DFT results

We ran r2SCAN meta-GGA on Mn₂RaN₂ (P3̄m1, No. 164) and found that its total magnetic moment per atom is 0.0 μ_B/atom.